Simulation summary

Formula & Case & Functional & Remark & Result \\
\hline
the reaction acac* + N2H4* → Hacac* + NH2NH* on Mo(321) & Hacac: acetylacetone (enol), acac: acetylacetonate & RPBE//rev-vdW-DF2 & not checked against measurements & reaction energy with each species adsorbed separately -0.02 eV \\
reaction SiH2N(C(CH3)(NCH3))(CH3)* → SiHN(C(CH3)(NCH3))(CH3)* + H* on Sc/Si-terminated ScSi(010) (axes c < a < b) & - & RPBE//rev-vdW-DF2 & not checked against measurements; the program warned about an electronic state & reaction energy with each species adsorbed separately -0.22 eV \\
a-Al$_2$O$_3$ with an OH site density of 7.2 sites/nm² & reaction [C4H9O3P]H* + HfCl4 → [C4H9O3P]HfCl3* + HCl at a full inhibitor layer of butylphosphonic acid (bound by BuPO3H2 + OH* → PC4H10O3* + H2O; 5.4 per nm²), in-plane cell area 1.11 nm² & r²SCAN+rVV10 & not checked against measurements; a product has no bond to the surface, and might desorb; one patch of a glass that a learned potential made; other bonds change too; the reference layer relaxed to a lower form; the slab has a lower form & ΔE$_r$ for non-interacting reactants going to non-interacting products 0.45 eV \\
Si(100)(2×1)-H, one H atop each dimer atom & etch step (*Si)2SiCl2 → the surface without it + SiCl2(g) (SiCl2 leaving; once the site has reacted with 1 HCl), 1.18 nm² slab cell & r²SCAN+rVV10 & this method missed its lab check on desorption & net reaction energy after product desorption 3.50 eV; desorption energy of the product molecule 0.44 eV \\
BHN(C(CH$_3$)(NCH$_3$))(CH$_3$)* → BN(C(CH$_3$)(NCH$_3$))(CH$_3$)* + H* on the Ni(111) surface & - & RPBE//rev-vdW-DF2 & not checked against measurements & reaction energy with each species adsorbed separately -0.39 eV \\
Si$_{0.5}$Ge$_{0.5}$(100)-(2×1):Cl (1 Cl per dimer atom) & reaction B2H6 → B2H5* + H*, in-plane cell area 1.22 nm² & r²SCAN+rVV10 & not checked against measurements; one random arrangement of the alloy & ΔE$_r$ for forming the adsorbed products from the non-interacting reactants 0.64 eV \\
dried a-SiO$_2$ with strained, exposed Si sites and 1.4 free OH/nm² & reaction Hf(NEtMe)4 → Hf(NEtMe)3* + NEtMe* (with further changes of bonds, opening one of the surface's Si-O bonds; Hf(NEtMe)4 = tetrakis(ethylmethylamido)hafnium), in-plane cell area 1.45 nm² & HSE06-D3(BJ)//r²SCAN+rVV10 & not checked against measurements; one patch of a glass that a learned potential made; other bonds change too; the slab has a lower form & ΔE$_{rxn}$ (separated reactants → adsorbed products, surface annealed) -6.10 eV \\
amorphous InGaZnO4 with 6.9 OH per nm² & reaction HfCl4 → HfCl3* + Cl* at a full inhibitor layer of (dimethylamino)trimethylsilane (bound by SiMe3(NMe2) + H* → SiC3H9* + C2H7N; 3.4 per nm²), 1.16 nm² cell & rev-vdW-DF2//r²SCAN+rVV10 & not checked against measurements; one patch of a glass that a learned potential made; the slab has a lower form & ΔE$_r$ for forming the adsorbed products from the non-interacting reactants 0.88 eV \\
conversion of adsorbed H$_2$O and adsorbed chlorine into adsorbed HCl and adsorbed OH on Al/Ni-terminated NiAl(110) & - & r²SCAN+rVV10//rev-vdW-DF2 & not checked against measurements & reaction energy with each species adsorbed separately 0.79 eV \\
loss of one H atom from adsorbed HCOOH to the W(110) surface, leaving HCOO* and H* & - & RPBE//rev-vdW-DF2 & not checked against measurements & reaction energy with each species adsorbed separately -1.00 eV \\
a-HfO$_2$ with an OH site density of 6.7 sites/nm² & reaction [C4H12NSi]* + Ru(tmm)(CO)3 → [C4H12NSi]Ru(tmm)(CO)2* + CO (Ru(tmm)(CO)3 = tricarbonyl(trimethylenemethane)ruthenium) at a full inhibitor layer of bis(dimethylamino)dimethylsilane (bound by SiMe2(NMe2)2 + H* → SiC4H12N* + C2H7N; 1.7 per nm²), less one molecule per cell,, in-plane cell area 1.19 nm² & optB88-vdW//r²SCAN+rVV10 & not checked against measurements; one patch of a glass that a learned potential made & ΔE$_r$ for forming the adsorbed products from the non-interacting reactants 0.37 eV; ΔE$_r$ for non-interacting reactants going to non-interacting products 0.90 eV \\
loss of one H atom from adsorbed CH$_3$OH to the Ru(10$\bar{1}$5) surface, leaving CH$_2$OH* and H* & - & optB88-vdW//rev-vdW-DF2 & not checked against measurements & reaction energy with each species adsorbed separately -0.37 eV \\
O* + NH* → N* + OH* on Co(0001) & - & r²SCAN+rVV10//rev-vdW-DF2 & not checked against measurements & reaction energy with each species adsorbed separately 0.50 eV \\
bare bixbyite Y2O3(111) & etch step HF(g) → F (on 3 Y) + H (on 1 O) (HF splitting its H-F bond, starting over Y and O), 1.94 nm² cell & HSE06-D3(BJ)//r²SCAN+rVV10 & not checked against measurements & reaction energy from the separated reactants to the product -2.92 eV \\
conversion of Ta(NH$_2$)F$_2$* to Ta(HF)(NH)F* on N-terminated ε-TaN(10$\bar{1}$1) & - & rev-vdW-DF2 & this method puts whole depositions too far uphill & reaction energy with each species adsorbed separately 1.60 eV \\
reaction RuF5* + Al* → RuF4* + AlF* on Al-terminated RuAl(100) & - & rev-vdW-DF2 & this method puts whole depositions too far uphill & reaction energy with each species adsorbed separately -1.86 eV \\
the reaction C2H6* → C2H5* + H* on Si-terminated C49-TiSi2(021) (axes a < c < b) & - & rev-vdW-DF2 & not checked against measurements & reaction energy with each species adsorbed separately -0.53 eV \\
reaction Ir(EtCp)(chd)* + O* → Ir(cyclo[C(CHCH3)CHCHCHCH])(chd)* + OH* on Ir(211) & chd: 1,3-cyclohexadiene & optB88-vdW//rev-vdW-DF2 & this method puts whole depositions too far uphill & reaction energy with each species adsorbed separately -0.97 eV \\
β-Si$_3$N$_4$(0001) surface terminated with 6.0 OH nm⁻² and 6.0 NH nm⁻² & reaction O-H* + Ru(acac)2(CO)2 → O-Ru(acac)(CO)2* + Hacac (Ru(acac)2(CO)2 = bis(acetylacetonato)dicarbonylruthenium), in-plane cell area 1.50 nm² & rev-vdW-DF2//r²SCAN+rVV10 & not checked against measurements; the slab has a lower form & ΔE$_r$ for forming the adsorbed products from the non-interacting reactants 0.04 eV; ΔE$_r$ for non-interacting reactants going to non-interacting products 0.86 eV; ΔE$_{rxn}$ (separated reactants → separated products, surface annealed) 0.56 eV; desorption energy E$_{des}$ of the gas-phase product 0.81 eV \\
surface step SiH$_2$F(ads) → SiHF(ads) + H(ads) on CsCl-structured RuSi(110) with mixed Ru/Si termination & - & optB88-vdW//rev-vdW-DF2 & not checked against measurements & reaction energy with each species adsorbed separately 0.24 eV \\
AlH3* + RhCl3* → AlH3Cl* + RhCl2* on Rh(111) & - & RPBE//rev-vdW-DF2 & this method puts whole depositions too far uphill & reaction energy with each species adsorbed separately -1.19 eV \\
hydrogenated a-Si containing 10 atomic percent hydrogen (represented by H$_{12}$Si$_{108}$) & reaction Si-H + H2O → Si-OH + H2 of one molecule with one Si-H bond, at one 1.49 Å bond picked as typical, with the attacked Si bonded to H at 1.49, H at 1.49, Si at 2.30 and Si at 2.30 Å, and the leaving H to 1 Si & PBE0-D3(BJ) on r²SCAN+rVV10 geometries & the same calculation in r2SCAN+rVV10 missed its lab check on reaction energies; a learned potential made the glass; some cells of the glass have a lower form & final-state energy relative to the free reactant molecule and pristine glass (by-product in the gas phase, negative if exoergic) -0.35 eV \\
dissociation of adsorbed SiF$_2$CH$_3$ into adsorbed CH$_3$ and SiF$_2$ on the Si-terminated (112) surface of tetragonal WSi$_2$ & - & RPBE//rev-vdW-DF2 & not checked against measurements & reaction energy with each species adsorbed separately 0.05 eV \\
AlN(0001), with NH2 on three in four of the top Al atoms and NH3 on the rest & reaction N-H* + Hf(MeCp)2Me(OMe) → N-Hf(MeCp)2(OMe)* + CH4 (Hf(MeCp)2Me(OMe) = methoxo(methyl)bis(methylcyclopentadienyl)hafnium), 1.00 nm² cell & r²SCAN+rVV10 & not checked against measurements; the polar slab has an unscreened field & ΔE$_r$ for forming the adsorbed products from the non-interacting reactants -0.12 eV; ΔE$_r$ for non-interacting reactants going to non-interacting products 0.13 eV; ΔE$_{rxn}$ (separated reactants → separated products, surface annealed) 0.00 eV; desorption energy E$_{des}$ of the gas-phase product 0.25 eV \\